DFT results

Within DFT-LDA, the (110) facet of L10 CuNi (10.6 Å film) is found to have a work function Φ of 5.21 eV.
Within DFT (PBEsol), a slab model of the (110) surface of CoHfSi (about 8 Å thick (on the ordered crystal's own axes)) is found to have a work function Φ of 3.85 eV.